{"formula": "SrHgSn", "sg": "P63mc", "case": "+2% uniaxial strain along [0001], other dimensions held", "xc": "DFT-r2SCAN", "remark": "without LO-TO splitting", "top optical phonon [cm⁻¹]": 132}
{"formula": "TiNbC2", "sg": "P-6m2", "xc": "DFT-HSE06", "energy of formation [eV per atom]": -0.67}
{"formula": "In2ZrF6", "sg": "C2/m", "xc": "SCAN+rVV10", "hole mass (harmonic mean over directions) [m_e]": 0.960}
{"formula": "Y2AgC", "sg": "R-3m", "xc": "DFT-PBEsol", "volume [Å³ per atom]": 20.4}
{"formula": "SiSe2", "sg": "I-42d", "xc": "DFT-r2SCAN", "density [g/cm³]": 3.894, "mean distance to the nearest neighbour [Å]": 2.289, "lattice constant a [Å]": 5.889, "lattice constant c [Å]": 9.148, "mean distance from Se to its 2 nearest neighbours [Å]": 2.289, "experiment": "SiSe2 (Ibam): density = 3.65 g/cm³"}
{"formula": "CdInAlSe3Te", "sg": "P1", "case": "+3.6% uniaxial strain along [100]", "xc": "HISS", "calculated smallest direct gap [eV]": 2.468}
{"formula": "TiTaW2", "sg": "F-43m", "xc": "DFT-r2SCAN", "lattice constant a [Å]": 6.396, "density [g/cm³]": 15.14, "mean distance to the nearest neighbour [Å]": 2.770}
{"formula": "BaZrAg", "sg": "P4/nmm", "xc": "DFT-HSE06", "bulk modulus [GPa]": 23}
{"formula": "NbRh", "sg": "P4/mmm", "case": "+2.4% shear strain between [100] and [001]", "xc": "DFT-PBEsol", "remark": "without LO-TO splitting", "top optical phonon [cm⁻¹]": 223}
{"formula": "CaRu2Sb2", "sg": "I4/mmm", "xc": "MS-PBEl", "energy of formation [eV per atom]": -0.41}
{"formula": "AlInGaBAs4", "sg": "Pm", "xc": "DFT-r2SCAN", "volume [Å³ per atom]": 21.6}
{"formula": "HfZrNbTe6", "sg": "P3m1", "xc": "optPBE-vdW", "volume [Å³ per atom]": 30.5}
{"formula": "ordered Sc0.2Al0.8N", "sg": "I-4m2", "xc": "PET-OMat-S+D3(BJ) (machine-learned potential)", "remark": "without LO-TO splitting", "top optical phonon [cm⁻¹]": 812}
{"formula": "CrMo2Rh6Pt3", "sg": "C2/m", "xc": "DFT-r2SCAN", "net moment [μB per atom]": 0.28}
{"formula": "Fe4Ag5", "sg": "I4/mmm", "xc": "MACE-MPA-0 (machine-learned potential)", "volume [Å³ per atom]": 15.6}
{"formula": "InB2N2P", "sg": "P3m1", "xc": "r2SCAN+D3(BJ)", "energy of formation [eV per atom]": 0.11}